First-principles data

r2SCAN predicts that Zn6SnS3Se4 in Cm has a calculated band gap of 2.2 eV.
r2SCAN predicts that Y2Mn2Ga2B in #12 (under biaxial strain of +0.5% in the (100) plane) has a lattice constant a of 10.43 Å, a lattice constant b of 3.771 Å, a lattice constant c of 7.134 Å, a density of 6.200 g/cm³, a mean distance to the nearest neighbour of 2.291 Å and a shortest distance from Ga to its first shell of neighbours of 2.450 Å.